Simulation summary

Within a learned potential, on slabs that it relaxed and DFT didn't, Ti5Cu3 (P4/mmm, no. 123) is found to have an average surface energy of the equilibrium crystal shape from slabs relaxed with a machine-learned potential rather than DFT of 2.24 J/m², an area fraction of the dominant facet family in the Wulff shape (MLIP-relaxed slabs, no DFT relaxation) of 30 %, a Wulff shape flatness (MLIP-relaxed slabs, no DFT relaxation) of 1.101, an elongation of the Wulff construction from slabs optimized with a machine learning interatomic potential but not with DFT of 1 and an ECS sphericity from MLFF-relaxed slabs without DFT relaxation of 0.97.
Within a learned potential, on slabs that it relaxed and DFT didn't, Ba2ZnSe3 (Pnma, no. 62) is found to have an average surface energy of the equilibrium crystal shape from slabs relaxed with a machine-learned potential rather than DFT of 0.559 J/m², an area fraction of the dominant facet family in the Wulff shape (MLIP-relaxed slabs, no DFT relaxation) of 32 %, a Wulff shape flatness (MLIP-relaxed slabs, no DFT relaxation) of 1.04, an elongation of the Wulff construction from slabs optimized with a machine learning interatomic potential but not with DFT of 1.07 and an ECS sphericity from MLFF-relaxed slabs without DFT relaxation of 0.92.
Hf2TiO6 (Pbcn, no. 60) was studied in a learned potential, on slabs that it relaxed and DFT didn't, where its average surface energy of the equilibrium crystal shape from slabs relaxed with a machine-learned potential rather than DFT equals 1.54 J/m², its area fraction of the dominant facet family in the Wulff shape (MLIP-relaxed slabs, no DFT relaxation) equals 55 %, its Wulff shape flatness (MLIP-relaxed slabs, no DFT relaxation) equals 1.06, its elongation of the Wulff construction from slabs optimized with a machine learning interatomic potential but not with DFT equals 1.08 and its ECS sphericity from MLFF-relaxed slabs without DFT relaxation equals 0.94.
Within a learned potential, on slabs that it relaxed and DFT didn't, BiScO2 (P63/mmc, no. 194) (face: (0 0 1)) is found to have an average surface energy of the equilibrium crystal shape from slabs relaxed with a machine-learned potential rather than DFT of 0.93 J/m², an area fraction of the dominant facet family in the Wulff shape (MLIP-relaxed slabs, no DFT relaxation) of 45 %, a Wulff shape flatness (MLIP-relaxed slabs, no DFT relaxation) of 1.06, an elongation of the Wulff construction from slabs optimized with a machine learning interatomic potential but not with DFT of 1, an ECS sphericity from MLFF-relaxed slabs without DFT relaxation of 0.94 and a Wulff area fraction of {001} from slabs relaxed with a machine-learned potential and not with DFT of 11.6 %.